Task: estimate the r2SCAN+rVV10 with HSE06 band edges result for Pm-3n Nb3Te(110) on Im-3 CoSb3(110) (remark: this method failed a lab check: a barrier's change between two metals on one substrate).
Answer: n-type Schottky barrier height 0.54 eV and p-type Schottky barrier height 0.22 eV

Q: What does r2SCAN give for the 197Au Mössbauer parameters of TiPd2Au2 (C2/m)?
A: The quadrupole splitting ΔEQ of Au is -0.73 mm/s, the principal component of the electric field gradient at the gold site is -6.77 ×10²¹ V/m² and the EFG asymmetry parameter η at the Au site is 0.26.

Q: What does r2SCAN+rVV10 shifted to the HSE06 gap give for K4Ru2OCl10 (I4/mmm)?
A: The real refractive index (589 nm) is 2.98.

Q: What does r2SCAN+U give for BiFe2InO6 (R3)?
A: The root-mean-square displacement of Bi along one axis at 298 K is 0.077 Å, the root-mean-square displacement of Fe along one axis at 298 K is 0.069 Å, the root-mean-square displacement of In along one axis at 298 K is 0.068 Å and the root-mean-square displacement of O along one axis at 298 K is 0.080 Å.

Task: estimate the r2SCAN+rVV10 result for Fd-3m NdMg2(100) on Fm-3m PbSe(100) (remark: this method failed a lab check: work of separation).
Answer: ideal work of separation 1.78 J/m²

Q: What does r2SCAN give for La2Pd4PtSn3 (P-4m2)?
A: The principal component of the electric field gradient at the platinum site is 5.06 ×10²¹ V/m² and the EFG asymmetry parameter η at the Pt site is 0.00.

Task: estimate the r2SCAN result for WCo2Ni (I4/mmm) (remark: The state that began with all its spins parallel has moments of quite other sizes, and lies 18 meV per spin above this order in r2SCAN, which is far less than in the model. So its spins don't follow the model, and none of these values can be relied on).
Answer: θCW -495 K

Task: estimate the r2SCAN result for La4Ir2Sb (Cmcm).
Answer: minimum lanthanum–iridium bond distance d_min 2.75 Å and minimum lanthanum–antimony bond distance d_min 3.24 Å

Q: What does HSE06 + SOC give for holes in Cu2HgGeTe2S2 (Fmm2)?
A: The S (300 K, doping 1e+18 cm⁻³) is 410 uV/K, the S (300 K, doping 1e+19 cm⁻³) is 227 uV/K, the S (300 K, doping 1e+20 cm⁻³) is 113 uV/K and the S (300 K, doping 1e+21 cm⁻³) is 68 uV/K.

Task: estimate the r2SCAN+rVV10 with HSE06 band edges result for the NbFeSb (110) (F-43m)/PbBi2S4 (001) (Pnma) heterojunction (remark: this method missed its lab check).
Answer: band offset CBM(NbFeSb) − CBM(PbBi2S4) 0.83 eV

Q: What does r2SCAN give for the 193Ir Mössbauer parameters of Ti6Fe5Ir (Immm)?
A: The quadrupole splitting ΔEQ of Ir is 0.33 mm/s, the principal component of the electric field gradient at the iridium site is 2.05 ×10²¹ V/m² and the EFG asymmetry parameter η at the Ir site is 0.60.

Q: What does r2SCAN+rVV10 give for P-62m TaN(10-10) on P63mc BeO(10-10)?
A: The shortest interfacial contact distance is 2.20 Å and the interfacial dipole energy is 0.80 eV.

Q: What does r2SCAN + SOC give for VNi5Rh2 (Pbam)?
A: The MAE density is 0.069 MJ/m³ and the magnetocrystalline energy is 0.0051 meV per magnetic atom.

Q: What does r2SCAN give for Y6ZrO12 (R-3)?
A: The magnetization M is 0.1 Bohr magnetons per atom.

Task: estimate the r2SCAN + SOC result for electrons in Sr3Al2Si2 (Immm) (remark: The undoped crystal's own electrons and holes change the coefficient by 10 μV/K or more up to 10²¹ per cm³ at 300 K, up to 10²¹ at 600 K and up to 10²¹ at 900 K, and the second set's often at heavier doping and lower temperature too. Those values hang on the overlap, and on giving electrons and holes the same relaxation time. r2SCAN can close a real gap. HSE06 gives these bands no gap).
Answer: S (900 K, doping 1e+20 cm⁻³) -9 uV/K

Q: What does r2SCAN give for Ca2Os2Ge2C (C2/m)?
A: The magnitude of CQ(Os) is 118 MHz and the highest zero-field quadrupole resonance frequency of the Os nuclei is 59.4 MHz.